Calculations on Rh(acac)(CO)2(a) → Rh(CH3C(O)CHC(CH2)O)(CO)2(a) + H(a) over Rh(211) with 5.6 nm⁻² of preadsorbed Al (1.78 nm² cell, acac: acetylacetonate) with harmonic transition-state theory on optB88-vdW//rev-vdW-DF2 (remark: the same calculation in rev-vdW-DF2 missed its lab check on clean surfaces' barriers; may be too fast, as any rise to the separated fragments isn't counted) yield a log₁₀ of the surface reaction probability per collision from the gas phase at 300 °C of 0.0.
With harmonic transition-state theory on RPBE//rev-vdW-DF2, we obtain for the dissociation of adsorbed HCOOH into CHOH* and O* on Ru(0001) bearing 1.3 hexafluoroacetylacetonate per nm² (1.59 nm² cell, hfac: hexafluoroacetylacetonate) (remark: any barrier to entering the layer is left out) a log10 of the reactive sticking coefficient at 300 °C, neglecting site blocking by the layer of -12.0.
Calculations on the reaction MoH2(EtCp)2* → MoH2(cyclo[C(CH2CH2)CHCHCHCH])(EtCp)* + H* on Mo(110) precovered with 9.1 O per nm² (1.75 nm² surface supercell) with harmonic transition-state theory on rev-vdW-DF2 (remark: this method missed its lab check on clean surfaces' barriers; may be too fast, as any rise to the separated fragments isn't counted) yield a log10 of the reactive sticking coefficient at 300 °C, neglecting site blocking by the layer of 0.0.
With harmonic transition-state theory on RPBE//rev-vdW-DF2, we obtain for the reaction Ir(C2H4)2(acac)* → Ir(CH3C(O)CC(CH3)O)(C2H4)2* + H* on Ir(111) precovered with 5.6 NH per nm² (1.61 nm² cell, acac: acetylacetonate) (remark: the layer has a lower arrangement that the search missed; the layer rearranges into a higher form than its reference, and a lower one may exist; the search may have missed a lower arrangement of the layer; may be too fast, as any rise to the separated fragments isn't counted) a log10 of the reactive sticking coefficient at 300 °C, neglecting site blocking by the layer of -31.9.